Calculated properties

LaY3O4Br2I2 (I4mm); r2SCAN+D3(BJ)-ATM; electron band mass: 1.73 m_e
ordered CuIn0.5Ga0.5Se2 (No. 82); WC; V/N: 23.9 Å³/atom
β-ZrNBr; GW (G₀W₀@r2SCAN); theoretical energy band gap: 2.46 eV
Br2 O2 Sr2 Zn1 (No. 12); r2SCAN; ΔEf: -2.45 eV/atom